DFT results

Cu2InAlS4 [I-42m]; DFT-r2SCAN; ρ_calc 4.19 g/cm^3; decomposition energy ΔEd (compound minus competing phases) 4 meV atom⁻¹; cohesive energy 4.00 eV per atom
CuTaO3 [C2/m, monoclinic]; derived from a search for surface states (r2SCAN) (remark: may differ on a face or cut of like energy); surface band gap as a percentage of the bulk gap at the semi-local level 50 %
NbMnB3 [Cmcm]; DFT-r2SCAN; surface energy γ of the lowest-energy face in its most stable termination 2.37 J/m²
Nb12O29 [C2/m]; DFT-r2SCAN; ρ_calc 4.55 g/cm^3; decomposition energy ΔEd (compound minus competing phases) -7 meV atom⁻¹; cohesive energy 6.77 eV per atom; density of states at the Fermi level 0.16 per eV per atom
perovskite calcium ferrate(IV) [Pnma, orthorhombic], (010) surface plane; DFT-r2SCAN; r2SCAN-calculated energy of nondissociative adsorption of H2 -0.09 eV
Ti2NbBi [P4_2/mmc, tetragonal]; DFT-PBEsol; enthalpy of formation -0.11 eV per atom
Zr4CuAl [P4/mmm, tetragonal]; DFT-r2SCAN; net magnetization 0.00 μB/atom
Ga3AsTeSe2 [Cm, monoclinic], (10-1) surface plane; r2SCAN+rVV10; surface formation energy 0.60 J/m²
Zn2Al2S5 [C2, monoclinic]; DFT-r2SCAN; bulk modulus 57 GPa
TaNb3C4 [Cmmm, orthorhombic], isolated Bi solute atom; DFT-r2SCAN; enthalpy of solution of Bi 6.21 eV; Bi solution enthalpy at saturation 6.21 eV; ΔV_rel(Bi) 9.9 Å3
CaTi2O5 [Pmmn, orthorhombic]; DFT-r2SCAN; elongation ratio of the Wulff shape 1.09; flatness of the minimum-surface-energy crystal shape 1.11; percentage of total facet area from the dominant form in the equilibrium morphology 41 %; area-weighted mean surface energy from the Wulff construction 0.917 J/m²; formation energy of a 5-nanometer particle -3.288 eV per atom; sphericity (Wulff construction) 0.91
PdPtBi2 [P-3m1, trigonal], (10-10) surface plane; DFT-r2SCAN; work function 4.20 eV